Simulation summary

Compound & Case & Theory & Remark & Defect level (+4/+3) measured from the valence band edge of monoclinic HfO$_2$ [eV] \\
\hline
O vacancy with 2 added H atoms near the monoclinic HfO$_2$(001)/amorphous SiO$_2$ interface & located in the monoclinic-phase HfO$_2$, 5.9 Å off interface #1 & TASK & one site in one model; a metastable level in HSE06; the passivant doesn't stay bonded at the defect; the same calculation in HSE06 missed its lab check & 3.15 \\